Computed values

GeSb2Se2Te2 in R-3m; r2SCAN meta-GGA; near-Fermi-level density of states (DOS, window half-width ≈ 0.2 eV) 0.114 states/eV per atom